Crystal, Case, Functional, Remark, Result
tin-doped wurtzite Zn₀.₆₇Mg₀.₃₃O (4.17% of the cation sites) with 4.17% compensating cation vacancies, "zero pressure, single Zn₂₈Mg₁₆Sn₂O₄₈ SQS realization, lowest switching path found with all atoms free to move independently, 48 f.u.", r²SCAN, not checked against measurements, switching barrier 16.4 meV per formula unit
Be/Zr co-substituted wurtzite AlN with cation-site fractions of 12.5% Be and 12.5% Zr, "zero pressure, single Al₃₆Be₆Zr₆N₄₈ SQS realization, lowest switching path found with all atoms free to move independently, 48 f.u.", r2SCAN+rVV10, not checked against measurements, switching barrier 55.5 meV per formula unit
polar orthorhombic (Pca21) Hf₀.₅Zr₀.₅O₂ with Sr on 3.12% of the cation sites and compensating vacancies on 1.56% of the O sites, "(001) epitaxial film, biaxial strain of +2%, alloy modelled by one Zr₁₆Hf₁₅SrO₆₃ SQS, spatially uniform switching where the spacer layers turn polar and the polar layers turn into spacers", r²SCAN, not checked against measurements, "switching barrier 12.9 meV per formula unit; energy of the reversed state relative to the start, with the dopants left in place 9.9 meV per formula unit; spontaneous polarization (half the charge switched along c) 39.0 μC/cm²"
polar orthorhombic (Pca21) HfO₂ with Y on 6.25% of the cation sites and compensating vacancies on 1.56% of the O sites, "(111) epitaxial film, biaxial strain of +2%, alloy modelled by one Hf₃₀Y₂O₆₃ SQS, spatially uniform switching where the spacer layers turn polar and the polar layers turn into spacers", r²SCAN, not checked against measurements; another path to the same state is lower, switching barrier 48.4 meV per formula unit
hexagonal wurtzite AlN having Mg on 6.25% of its cation sites and compensating vacancies on 2.08% of its N sites, "σ = 0, Al₄₅Mg₃N₄₇ SQS (one configuration), homogeneous P reversal, wurtzite → h-BN-like → inverted wurtzite", r²SCAN, not checked against measurements, "switching barrier 176.8 meV per formula unit; energy of the reversed state relative to the start, with the dopants left in place 2.7 meV per formula unit"
Ca/Ge co-substituted wurtzite AlN with cation-site fractions of 25% Ca and 25% Ge, "σ = 0, Al₂₄Ca₁₂Ge₁₂N₄₈ SQS (one configuration), homogeneous P reversal, wurtzite → h-BN-like → inverted wurtzite", r²SCAN, not checked against measurements, "switching barrier 307.1 meV per formula unit; energy of the reversed state relative to the start, with the dopants left in place 9.4 meV per formula unit; spontaneous polarization (half the charge switched along c) 118.6 μC/cm²"
polar orthorhombic (Pca21) ZrO2 with uncompensated vacancies on 3.12% of the O sites, "(001) film at +2% biaxial strain, Zr32O62 cell, lowest unconstrained path found for polarization reversal in 32 formula units", DFT-LDA, not checked against measurements; the path passes a structure below both polar states; a path that begins at a vacancy wasn't tried, switching barrier 25.3 meV per formula unit
"La,Gd-codoped polar orthorhombic (Pca2_1) Hf₀.₅Zr₀.₅O₂ with La on 3.12% and Gd on 3.12% of the cation sites and compensating vacancies on 1.56% of the O sites", "zero stress, single Hf₁₅Zr₁₅LaGdO₆₃ SQS, homogeneous polarization switching via the tetragonal phase", r²SCAN, not checked against measurements, "switching barrier 54.8 meV per formula unit; energy of the reversed state relative to the start, with the dopants left in place 29.4 meV per formula unit; spontaneous polarization (half the charge switched along c) 46.2 μC/cm²"
w-AlN with 6.25% O on the anion sublattice and 2.08% compensating vacancies on the cation sublattice, "(0001) film at -3% biaxial strain, Al47N45O3 cell, lowest unconstrained path found for polarization reversal in 48 formula units", r2SCAN+rVV10, not checked against measurements, switching barrier 97.3 meV per formula unit
polar orthorhombic (Pca21) HfO₂ with La on 6.25% of the cation sites and compensating vacancies on 1.56% of the O sites, "(001) epitaxial film, biaxial strain of -3%, alloy modelled by one Hf₃₀La₂O₆₃ SQS, spatially uniform switching where the spacer layers turn polar and the polar layers turn into spacers", HSE06 on r2SCAN+rVV10 geometries, not checked against measurements, switching barrier 77.6 meV per formula unit
polar orthorhombic (Pca21) Hf₀.₂₅Zr₀.₇₅O₂ with Sr on 6.25% of the cation sites and compensating vacancies on 3.12% of the O sites, "zero pressure, single Zr₂₃Hf₇Sr₂O₆₂ SQS realization, lowest switching path found with all atoms free to move independently, 32 f.u.", GGA-PBEsol, not checked against measurements, switching barrier 25.0 meV per formula unit
polar orthorhombic HfO₂ (No. 29) with 3.12% of the anions replaced by N and 1.56% of the O sites vacant to balance charge, "biaxially strained (0%) (001) film, Hf₃₂O₆₁N₂ cell, single-domain reversal with the polar and non-polar spacer layers swapping roles", DFT-LDA, not checked against measurements, "switching barrier 72.2 meV per formula unit; energy of the reversed state relative to the start, with the dopants left in place 34.7 meV per formula unit; spontaneous polarization (half the charge switched along c) 54.7 μC/cm²"